Computed values

Within HSE06, F incorporated on the O sublattice complexed with Sr incorporated on the La sublattice in rhombohedral lanthanum aluminum oxide is found to have a transition level above valence band (+1/0) of 0.09 eV and a transition level below conduction band (+1/0) of 5.37 eV.